Computed values

When cubic LaAuZn₂ (No. 216) is calculated with r2SCAN, the number of electrons in occupied 3d states per Zn atom is 10 and the occupied Zn 3d band centre relative to EF is -7.25 eV.
We ran r2SCAN on tetragonal Sc₂MgPt₄Ga (No. 123) and found that its average QTAIM atomic volume of Sc is 9.6 Å3, its average QTAIM atomic volume of Mg is 5.3 Å3, its average QTAIM atomic volume of Pt is 23.3 Å3 and its average QTAIM atomic volume of Ga is 12.7 Å3.
We ran r2SCAN+rVV10 on monoclinic C₁₁H₁₃BrO₂Se (No. 9) and found that its average Bader charge of C is 0.14 e, its average Bader charge of H is 0.06 e, its average Bader charge of O is -1.16 e, its average Bader charge of Se is 0.19 e and its average Bader charge of Br is -0.22 e.
When monoclinic CuZn₁₁Ga₁₇ (No. 8) is calculated with r2SCAN, the EFG Vzz (Cu) is -0.68 ×10²¹ V/m², the η of the EFG at Cu is 0.27, the magnitude of the Cu quadrupole coupling constant is 3.62 MHz and the maximum copper nuclear quadrupole resonance (NQR) frequency is 1.83 MHz.